Task: estimate the r²SCAN result for an O vacancy near the interface of Si4O5N2 on Si(001) (0.8 Å into the amorphous Si4O5N2 from interface 1, total charge +1, reaction: among the atoms of Si-H-Si, a step that breaks Si-H and forms N-H) (remark: one path at one site in one model; a more direct path may be much lower; only H's modes are counted; not checked against measurements).
Answer: zero-point correction to the forward barrier (with hydrogen) -0.076 eV, zero-point correction to the forward barrier (with deuterium) -0.054 eV, zero-point correction to the reverse barrier (with hydrogen) -0.170 eV, zero-point correction to the reverse barrier (with deuterium) -0.120 eV, zero-point correction to the reaction energy (with hydrogen) 0.094 eV and zero-point correction to the reaction energy (with deuterium) 0.067 eV

Q: What does r²SCAN give for vacant O site near the boundary between non-crystalline HfO2 and non-crystalline InGaZnO4 (5.6 Å into the amorphous HfO2 from interface 2, total charge 0, reaction: the O vacancy + H2 → 2 H on its cations) (remark: one path at one site in one model; the H2 is bound to the site; may include a change elsewhere in the stack; only H's modes are counted; not checked against measurements)?
A: The zero-point correction to the forward barrier (with hydrogen) is -0.146 eV, the zero-point correction to the forward barrier (with deuterium) is -0.103 eV, the zero-point correction to the reverse barrier (with hydrogen) is -0.149 eV, the zero-point correction to the reverse barrier (with deuterium) is -0.105 eV, the zero-point correction to the reaction energy (with hydrogen) is 0.003 eV and the zero-point correction to the reaction energy (with deuterium) is 0.002 eV.

Task: estimate the r²SCAN result for a regular O atom near the interface of amorphous Al2O3 on β-Ga2O3(-201) (5.0 Å into the amorphous Al2O3 from interface 1, total charge +1, reaction: O-H → H on another O, sought towards the channel's middle) (remark: one path at one site in one model; the products have a lower arrangement; only H's modes are counted; not checked against measurements).
Answer: zero-point correction to the forward barrier (with hydrogen) -0.135 eV, zero-point correction to the forward barrier (with deuterium) -0.096 eV, zero-point correction to the reverse barrier (with hydrogen) -0.152 eV, zero-point correction to the reverse barrier (with deuterium) -0.107 eV, zero-point correction to the reaction energy (with hydrogen) 0.016 eV and zero-point correction to the reaction energy (with deuterium) 0.012 eV

Task: estimate the r²SCAN result for an unsaturated Si bond (backing atoms Ge, Ge, Si) in the vicinity of the boundary between HfO2/SiO2 and Si0.75Ge0.25(001) constrained to the Si in-plane lattice parameter (0.6 Å into the Si0.75Ge0.25 from interface 4, the lower (001) face of Si0.75Ge0.25 against SiO2, total charge +1, reaction: Si-H + H in a bond of the channel → bare Si + H2) (remark: one path at one site in one model; a lower spin state wasn't relaxed; only H's modes are counted; the same calculation in HSE06 missed its lab check).
Answer: zero-point correction to the forward barrier (with hydrogen) -0.082 eV, zero-point correction to the forward barrier (with deuterium) -0.058 eV, zero-point correction to the reverse barrier (with hydrogen) -0.029 eV, zero-point correction to the reverse barrier (with deuterium) -0.020 eV, zero-point correction to the reaction energy (with hydrogen) -0.054 eV and zero-point correction to the reaction energy (with deuterium) -0.038 eV

Q: What does r²SCAN give for a normal Si–Si bond in the vicinity of the Si(001)-SiO2 interface (model no. 2) (1.9 Å into the Si from interface 1, total charge 0, reaction: Si-Si + H2O → Si-OH + H-Si) (remark: one path at one site in one model; only H's modes are counted; not checked against measurements)?
A: The zero-point correction to the forward barrier (with hydrogen) is -0.170 eV, the zero-point correction to the forward barrier (with deuterium) is -0.120 eV, the zero-point correction to the reverse barrier (with hydrogen) is -0.071 eV, the zero-point correction to the reverse barrier (with deuterium) is -0.050 eV, the zero-point correction to the reaction energy (with hydrogen) is -0.098 eV and the zero-point correction to the reaction energy (with deuterium) is -0.069 eV.

Q: What does r²SCAN give for a Si dangling bond back-bonded to three N atoms near the interface of Si3N4 on the polar faces of GaN (5.1 Å into the amorphous Si3N4 from interface 2, the N face, (000-1), of GaN against Si3N4, total charge 0, reaction: Si• + H2 → Si-H + H) (remark: one path at one site in one model; only H's modes are counted; not checked against measurements)?
A: The zero-point correction to the forward barrier (with hydrogen) is -0.135 eV, the zero-point correction to the forward barrier (with deuterium) is -0.096 eV, the zero-point correction to the reverse barrier (with hydrogen) is -0.051 eV, the zero-point correction to the reverse barrier (with deuterium) is -0.036 eV, the zero-point correction to the reaction energy (with hydrogen) is -0.084 eV and the zero-point correction to the reaction energy (with deuterium) is -0.059 eV.

Q: What does r²SCAN give for normal In-O bond near the interface of a-Al2O3 on a-InGaZnO4 (2.0 Å into the amorphous InGaZnO4 from interface 1, total charge 0, reaction: In-O + NH3 → In-NH2 + H-O) (remark: one path at one site in one model; the bonds that change differ from those named; an end point may not be fully relaxed; more than one step, with one saddle converged; the path dips below its end; only H's modes are counted; not checked against measurements)?
A: The zero-point correction to the forward barrier (with hydrogen) is -0.160 eV, the zero-point correction to the forward barrier (with deuterium) is -0.113 eV, the zero-point correction to the reverse barrier (with hydrogen) is -0.139 eV, the zero-point correction to the reverse barrier (with deuterium) is -0.098 eV, the zero-point correction to the reaction energy (with hydrogen) is -0.021 eV and the zero-point correction to the reaction energy (with deuterium) is -0.015 eV.

Q: What does r²SCAN give for a Si dangling bond backed by two C and one N near the nitrided SiO2/4H-SiC(11-20) interface (0.6 Å into the 4H-SiC from interface 2, total charge 0, reaction: Si-H → H in one of that atom's back bonds) (remark: one path at one site in one model; only H's modes are counted; the same calculation in HSE06 missed its lab check)?
A: The zero-point correction to the forward barrier (with hydrogen) is -0.063 eV, the zero-point correction to the forward barrier (with deuterium) is -0.044 eV, the zero-point correction to the reverse barrier (with hydrogen) is -0.086 eV, the zero-point correction to the reverse barrier (with deuterium) is -0.061 eV, the zero-point correction to the reaction energy (with hydrogen) is 0.023 eV and the zero-point correction to the reaction energy (with deuterium) is 0.016 eV.

Q: What does r²SCAN give for an O vacancy close to the o-Hf0.5Zr0.5O2(100)/a-SiO2 heterointerface (0.3 Å into the orthorhombic Hf0.5Zr0.5O2 from interface 1, total charge +2, reaction: H in the O vacancy + H on a nearby anion → the vacancy + H2) (remark: one path at one site in one model; an end point may not be fully relaxed; more than one step, with one saddle converged; the path dips below its end; only H's modes are counted, with one too many at the saddle; not checked against measurements)?
A: The zero-point correction to the forward barrier (with hydrogen) is -0.018 eV, the zero-point correction to the forward barrier (with deuterium) is -0.013 eV, the zero-point correction to the reverse barrier (with hydrogen) is 0.107 eV, the zero-point correction to the reverse barrier (with deuterium) is 0.076 eV, the zero-point correction to the reaction energy (with hydrogen) is -0.125 eV and the zero-point correction to the reaction energy (with deuterium) is -0.089 eV.

Task: estimate the r²SCAN result for a regular O atom near the interface of amorphous HfO2 on amorphous In3GaZn2O8 (6.4 Å into the amorphous In3GaZn2O8 from interface 1, total charge +1, reaction: O-H → H on another O, sought towards the channel's middle) (remark: one path at one site in one model; may include a change elsewhere in the stack; only H's modes are counted; not checked against measurements).
Answer: zero-point correction to the forward barrier (with hydrogen) -0.141 eV, zero-point correction to the forward barrier (with deuterium) -0.100 eV, zero-point correction to the reverse barrier (with hydrogen) -0.124 eV, zero-point correction to the reverse barrier (with deuterium) -0.088 eV, zero-point correction to the reaction energy (with hydrogen) -0.016 eV and zero-point correction to the reaction energy (with deuterium) -0.012 eV

Task: estimate the r²SCAN result for a •N≡Ga3 center near the interface of Al2SiO5 on GaN(0001) (1.0 Å into the GaN from interface 2, the N face, (000-1), of GaN against Al2SiO5, total charge 0, reaction: N• + H2 → N-H + H) (remark: one path at one site in one model; only H's modes are counted; not checked against measurements).
Answer: zero-point correction to the forward barrier (with hydrogen) -0.054 eV, zero-point correction to the forward barrier (with deuterium) -0.038 eV, zero-point correction to the reverse barrier (with hydrogen) -0.047 eV, zero-point correction to the reverse barrier (with deuterium) -0.033 eV, zero-point correction to the reaction energy (with hydrogen) -0.007 eV and zero-point correction to the reaction energy (with deuterium) -0.005 eV

Q: What does r²SCAN give for an O vacancy near the interface between amorphous Al2O3 and bixbyite In2O3(001), Al2O3 on top (2.4 Å into the bixbyite In2O3 from interface 1, total charge +2, reaction: H in the O vacancy + H on a nearby anion → the vacancy + H2) (remark: one path at one site in one model; the reactants have a lower arrangement; only H's modes are counted; not checked against measurements)?
A: The zero-point correction to the forward barrier (with hydrogen) is -0.107 eV, the zero-point correction to the forward barrier (with deuterium) is -0.076 eV, the zero-point correction to the reverse barrier (with hydrogen) is -0.073 eV, the zero-point correction to the reverse barrier (with deuterium) is -0.051 eV, the zero-point correction to the reaction energy (with hydrogen) is -0.034 eV and the zero-point correction to the reaction energy (with deuterium) is -0.024 eV.